Simulation summary

ordered Sn0.25Si0.25Ge0.5 (Pmm2), under 4 GPa; DFT-PBE; minimum optical phonon frequency ω_min at the Γ point (imaginary modes negative) 53.96 cm-1
ZnGeN2 (R3m), in the ZnSiN2 lattice; DFT-PBE; minimum optical phonon frequency ω_min at the Γ point (imaginary modes negative) 107.3 cm-1
W5MoN6 (P-6m2); PET-OMat-S (machine-learned potential); minimum optical phonon frequency ω_min at the Γ point (imaginary modes negative) 40.70 cm-1
4H-Au; DFT-PBE; minimum optical phonon frequency ω_min at the Γ point (imaginary modes negative) 24.04 cm-1